At the TASK level, N-on-O substitutional defect near the amorphous Al2O3/amorphous InGa3Zn2O8 heterointerface (1.2 Å from interface 1 in a-Al2O3, coordinated by 2 Al and 1 Ga) (remark: one site in one model; a metastable level in HSE06; includes a wider rearrangement of the stack; not converged with the cell's size; an unsure charge correction; the same calculation in HSE06 missed its lab check) shows a transition level above valence band of amorphous InGa3Zn2O8 (+4/+3) of 1.10 eV.

At the HISS level, In-on-Hf substitutional defect near the amorphous HfO2/amorphous InGa3Zn2O8 heterointerface (6-coordinated site (all O) in amorphous HfO2, 1.4 Å away from interface 2) (remark: one site in one model; a metastable level in HSE06; involves a charge at which the stack's own anions bond to each other; not converged with the cell's size; the same calculation in HSE06 missed its lab check) shows a transition level above valence band of amorphous InGa3Zn2O8 (+1/0) of 2.04 eV.